Calculated properties

With r2SCAN meta-GGA, we obtain for the (210) face of tetragonal pentamolybdenum trisilicide a work function of 4.51 eV.

Calculations on Cs2Sc18S21 (P-62m) with r²SCAN+rVV10 yield a magnetic moment of 0.00 Bohr magnetons per atom.

Calculations on tetragonal GeMnZr (P4/nmm) with r2SCAN meta-GGA yield a theoretical density of 6.94 g cm⁻³, a decomposition energy (negative if stable) of 43 meV atom⁻¹, an atomization energy per atom of 4.93 eV atom⁻¹ and a total DOS at the Fermi energy of 0.43 per eV per atom.

Calculations on monoclinic Bi$_{2}$Na$_{2}$O$_{10}$Ti$_{3}$ (Pc) with r²SCAN+rVV10 yield a theoretical density of 6.12 g cm⁻³, a decomposition energy (negative if stable) of 8 meV atom⁻¹ and an atomization energy per atom of 5.54 eV atom⁻¹.

With r2SCAN meta-GGA, we obtain for TiAl2Ge (Cmcm) a theoretical density of 4.52 g cm⁻³, a decomposition energy (negative if stable) of 161 meV atom⁻¹, an atomization energy per atom of 4.18 eV atom⁻¹ and a total DOS at the Fermi energy of 0.57 per eV per atom.

With r2SCAN meta-GGA, we obtain for the (010) face of orthorhombic Ir$_{3}$Li$_{3}$Os$_{5}$Si$_{8}$Ti$_{3}$W$_{5}$ (Amm2) a work function of 3.45 eV.

Calculations on trigonal ruthenium(II) bromide (P$\bar{3}$m1) with optB86b-vdW yield a ΔH$_{f}$ of -0.07 eV atom⁻¹.

Calculations on a $\mathrm{H_{i}}$ center in tetragonal AgCu$_{2}$S$_{4}$Ta (P$\bar{4}$2m) with the study of a defect (r²SCAN, against HSE06's band edges) yield an E$_{f}$(defect) at E$_{F}$ = (E$_{V}$ + E$_{C}$)/2 for the most favorable chemical potentials of 2.22 eV.

Calculations on monoclinic AuBa$_{6}$Pd$_{3}$ (P2$_{1}$/m) with r2SCAN meta-GGA yield a shear modulus G of 8 GPa and a Young modulus of 21 GPa.

With r²SCAN+rVV10, we obtain for orthorhombic BiF$_{7}$Zn (Pmma) a bulk elastic modulus of 21 GPa.

Calculations on tetragonal Ba$_{3}$O$_{7}$Pb$_{2}$ (P4$_{2}$/mnm) (element: O) with r2SCAN meta-GGA yield an O vacancy formation energy E$_{vac}$ at the surface of 2.60 eV.

Calculations on hexagonal Au$_{2}$C$_{16}$Ca$_{3}$ (P6/mmm) with r2SCAN meta-GGA yield a shear modulus G of 76 GPa and a Young modulus of 189 GPa.